Calculated properties

* CdTaN2 (space group P4/mmm): GGA-PBEsol orientationally averaged ρλ figure of merit 12.15 10⁻¹⁶ Ω m², in-plane ρ0 × λ (⊥ c) 11.26 10⁻¹⁶ Ω m², (ρλ)_c 14.45 10⁻¹⁶ Ω m², VRH Poisson's ratio 0.327, longitudinal acoustic velocity (polycrystalline average) 5.765 km s⁻¹, transverse wave speed cT in a polycrystalline solid 2.921 km s⁻¹
* hexagonal SrCuSi (space group P6₃/mmc): r²SCAN mean density of states in a window of roughly ±0.2 eV centred on EF 0.641 states/eV per atom
* monoclinic InGaBAlP₄ (space group Pm): TASK calculated lowest direct bandgap 1.152 eV
* trigonal ScCuS₂ (space group P3m1): GGA-PBEsol (remark: without LO-TO splitting) maximum zone-center phonon frequency (no LO-TO splitting) 372 cm⁻¹